Computed values

compound  case  method  remark  tension-positive in-plane stress of the strain-matched bulk in the direction of the 7.33 Å cell edge [GPa]  bulk in-plane stress normal to the 7.33 Å cell axis at the film's strain (negative if compressive) [GPa]  magnitude of the in-plane shearing stress parallel to the cell's 7.33 Å side in a bulk crystal under identical strain [GPa]
isolated ZrO2(111) slab of 5 cation planes built from the cubic P-43m phase  at +1.5% biaxial strain, bare, held to its symmetry  r2SCAN+rVV10  not checked against measurements  4.00  4.00  0.00